- face-centered cubic aluminum, dilute Ag solute: r2SCAN meta-GGA (remark: it replaces Al) heat of solution ΔH_sol from the pure element 0.23 eV, solution energy referenced to the solute chemical potential at saturation 0.31 eV, change in volume on solute incorporation 1.8 Å³ per solute atom, strongest solute–vacancy binding energy among neighboring sites 0.11 eV
- E-phase NiTiSi, dilute As solute: r2SCAN meta-GGA (remark: it replaces Si; with a chemical potential of -1.8 eV for the replaced atom) heat of solution ΔH_sol from the pure element -1.84 eV
- Ta5B6 (Cmmm), dilute Bi solute: r2SCAN meta-GGA (remark: it replaces Ta; with a chemical potential of -1.31 eV for the replaced atom) heat of solution ΔH_sol from the pure element 6.92 eV
- rock-salt zirconium nitride, dilute Al solute: r2SCAN meta-GGA (remark: it replaces Zr; with a chemical potential of -2.72 eV for the replaced atom) heat of solution ΔH_sol from the pure element -0.37 eV
- Ti5MoN6 (C2/m), dilute O solute on N's site: r2SCAN meta-GGA (remark: with a chemical potential of -1.09 eV for the replaced atom) heat of solution ΔH_sol from the pure element -2.90 eV
- yttrium disilicide (P6/mmm), dilute W solute: r2SCAN meta-GGA (remark: it replaces Si; with a chemical potential of 0.0 eV for the replaced atom) heat of solution ΔH_sol from the pure element 0.82 eV
- tetragonal diiron boride, dilute In solute: r2SCAN meta-GGA (remark: it replaces Fe; with a chemical potential of -0.19 eV for the replaced atom) heat of solution ΔH_sol from the pure element 2.49 eV
- Zr3Se (Pnma), dilute Mn solute: r2SCAN meta-GGA (remark: it replaces Se; with a chemical potential of -3.17 eV for the replaced atom) heat of solution ΔH_sol from the pure element 0.49 eV
- ZnCaGe (P63/mmc), dilute As solute: r2SCAN meta-GGA (remark: it replaces Ge; with a chemical potential of -1.14 eV for the replaced atom) heat of solution ΔH_sol from the pure element -1.67 eV
- NaCl-type erbium phosphide, dilute Cu solute: r2SCAN meta-GGA (remark: it replaces P; with a chemical potential of -3.74 eV for the replaced atom) heat of solution ΔH_sol from the pure element 0.00 eV
- eta2-AlCu, dilute Si solute: r2SCAN meta-GGA (remark: it replaces Al; with a chemical potential of -0.26 eV for the replaced atom) heat of solution ΔH_sol from the pure element 0.45 eV
- δ-WN (P-6m2), dilute Cr solute: r2SCAN meta-GGA (remark: it replaces W; with a chemical potential of 0.0 eV for the replaced atom) heat of solution ΔH_sol from the pure element -1.79 eV
- Nb3B3C (Cmcm), dilute Sb solute: r2SCAN meta-GGA (remark: it replaces Nb; with a chemical potential of -1.38 eV for the replaced atom) heat of solution ΔH_sol from the pure element 5.08 eV
- ZrTiN2 (P4/mmm), dilute Cu solute: r2SCAN meta-GGA (remark: it replaces Ti; with a chemical potential of -2.86 eV for the replaced atom) heat of solution ΔH_sol from the pure element 0.72 eV
- Ir3Se8 (R-3), dilute Hf solute: r2SCAN meta-GGA (remark: it replaces Ir; with a chemical potential of -1.3 eV for the replaced atom) heat of solution ΔH_sol from the pure element -2.70 eV
- alpha-zirconium monosilicide (Pnma), dilute Sb solute: r2SCAN meta-GGA (remark: it replaces Si; with a chemical potential of -1.24 eV for the replaced atom) heat of solution ΔH_sol from the pure element 0.32 eV
- hcp titanium, dilute Al solute: r2SCAN meta-GGA (remark: it replaces Ti) heat of solution ΔH_sol from the pure element -1.00 eV, solution energy referenced to the solute chemical potential at saturation 0.18 eV, change in volume on solute incorporation -2.5 Å³ per solute atom, strongest solute–vacancy binding energy among neighboring sites 0.01 eV
- CuTiGe (Pnma), dilute Ga solute: r2SCAN meta-GGA (remark: it replaces Ge; with a chemical potential of -0.27 eV for the replaced atom) heat of solution ΔH_sol from the pure element 0.02 eV
- PtSrGe (P213), dilute S solute: r2SCAN meta-GGA (remark: it replaces Ge; with a chemical potential of -1.19 eV for the replaced atom) heat of solution ΔH_sol from the pure element -1.59 eV
- TiDyGe (P4/nmm), dilute substitutional B on the Ge site: r2SCAN meta-GGA (remark: with a chemical potential of -2.39 eV for the replaced atom) heat of solution ΔH_sol from the pure element -0.30 eV
- D03 Ta3W (Fm-3m), dilute Zr solute: r2SCAN meta-GGA (remark: it replaces W; with a chemical potential of -0.21 eV for the replaced atom) heat of solution ΔH_sol from the pure element 0.60 eV
- alpha-diniobium carbide (Pnma), dilute substitutional Mg on the Nb site: r2SCAN meta-GGA (remark: with a chemical potential of -0.29 eV for the replaced atom) heat of solution ΔH_sol from the pure element 1.81 eV
- orthorhombic dimolybdenum carbide, dilute substitutional vanadium on the Mo site: r2SCAN meta-GGA (remark: with a chemical potential of -0.08 eV for the replaced atom) heat of solution ΔH_sol from the pure element -0.84 eV
- Pd3Te2 (Cmcm), dilute Sn solute: r2SCAN meta-GGA (remark: it replaces Te; with a chemical potential of -0.46 eV for the replaced atom) heat of solution ΔH_sol from the pure element -0.90 eV